First-principles data

| formula | symmetry | theory | states at the Fermi level [per eV per atom] |
|---|---|---|---|
| trigonal NiMn2Te6 | P-31m | r2SCAN+rVV10 | 0.39 |
| orthorhombic NpCoC2 | Amm2 | r2SCAN | 0.40 |
| MgRu2Si | Fm-3m | r2SCAN | 0.80 |
| monoclinic WNi2Rh6 | C2/m | r2SCAN | 1.01 |
| tetragonal Sc4Pt3In | P4/mmm | r2SCAN | 0.52 |
| orthorhombic ScMgRh | Pnma | r2SCAN | 0.56 |
| cubic MoRh7 | Fm-3m | r2SCAN | 1.01 |
| tetragonal WIr | P4/mmm | r2SCAN | 0.40 |
| monoclinic Y6CO5 | C2/m | r2SCAN | 0.26 |
| La4PtZn3 | P4/mmm | r2SCAN | 0.87 |
| tetragonal La2RuPt3As4 | P-4m2 | r2SCAN | 0.27 |
| tetragonal TiRuIr2 | P4/mmm | r2SCAN | 1.01 |